PBEsol predicts that a Mn-for-Cd substitution in cubic cadmium telluride (on 1 of 16 sublattice sites) has a net spin moment of the cell of 5.003 μB and a largest spin moment on one atom of 4.147 μB.
In experiments on BN (cubic, F-43m), the electron affinity is -0.3 eV. PBE0@PBE gives a sheet of r-BN (space group R3m) (2 layers) (remark: doubtful) an electron affinity of 0.52 eV.
PBE predicts that the W3Mo2(100) surface (space group C2/m, No. 12) (3.5 Å thin film) has a surface energy of 3.39 J/m2.
PBEsol predicts that the C11b tungsten disilicide(101) surface (14.9 Å thin film) (remark: doubtful: it includes the strain energy of another functional's geometry) has a surface energy of 2.44 J/m2.